DFT results

| crystal | case | functional | remark | s-orbital spin population in the atom's PAW sphere [electrons] | atomic p spin population (PAW sphere) [electrons] |
|---|---|---|---|---|---|
| amorphous InGaZnO4 of low density (4.75 g/cm³) | O atom (neighbours Ga at 1.88 Å (which has 4 O), In at 2.07 Å (5 O), Ga at 2.14 Å (5 O), In at 2.42 Å (4 O); 3.25 Å from the defect) at an O vacancy (charge +1; the missing O was bonded to 1 In, 1 Ga and 1 Zn; nearest metals Zn at 1.9 Å, In at 2.1 Å, Ga at 2.1 Å, Ga at 3.1 Å and Zn at 3.7 Å) | r2SCAN | a learned potential made the glass; this form is never the stable one in HSE06 | 0.005 | 0.038 |